DFT results

* gas-phase dissociative electron attachment e⁻ + MoCpH2 → MoCpH + H⁻: r²SCAN-D4//ωB97X-D3(BJ) (remark: not checked against measurements; a ground state's spin is unsure) thermochemical threshold at 0 K 2.15 eV
* the gas-phase dissociative electron attachment e⁻ + Pd(OH)2 → Pd(OH)⁻ + OH: B2GP-PLYP-D3(BJ)//ωB97X-D3(BJ) (remark: not checked against measurements) thermochemical threshold at 0 K 0.89 eV